DFT results

crystal & space group & functional & reflectance (450 nm) [%] & reflectance (550 nm) [%] & reflectance (633 nm) [%] & reflectance (650 nm) [%] \\
\hline
hexagonal Laves phase HfFe2 & - & DFT (r2SCAN) & 54 & 60 & 59 & 59 \\
VWSi4 & C2/m & DFT (r2SCAN) & 48 & 46 & 41 & 40 \\
Sr2Y2Sn2S & I4/mmm & DFT (r2SCAN) & 43 & 38 & 43 & 43 \\
ZrFe4Ag & F-43m & DFT (r2SCAN) & 50 & 58 & 60 & 60 \\
CoCu & R-3m & DFT (r2SCAN) & 60 & 67 & 68 & 69 \\
Sc3NiCu2Zn3 & P-62m & DFT (r2SCAN) & 51 & 61 & 54 & 53 \\
Sr2Pd4Sn3 & Cmce & DFT (r2SCAN) & 43 & 55 & 63 & 64 \\
Ca5Pt2In & I4/mcm & DFT (r2SCAN) & 54 & 56 & 60 & 60 \\
YCu6Al5 & Fddd & DFT (r2SCAN) & 58 & 59 & 58 & 59 \\
Sc4Rh3 & R-3m & DFT (r2SCAN) & 37 & 52 & 55 & 56 \\
Ba2PdPtBi4 & Amm2 & r2SCAN+rVV10 & 41 & 44 & 50 & 50 \\
W3Mo13 & Amm2 & DFT (r2SCAN) & 60 & 59 & 59 & 59 \\
YAuAl & P-6m2 & DFT (r2SCAN) & 34 & 52 & 55 & 54 \\
NiRhSn2 & Pnnm & DFT (r2SCAN) & 48 & 52 & 58 & 59 \\
Zr2Ni2Cu & P4/mbm & DFT (r2SCAN) & 53 & 55 & 56 & 58 \\
IrAlSi & Pmn2_1 & DFT (r2SCAN) & 41 & 43 & 39 & 40 \\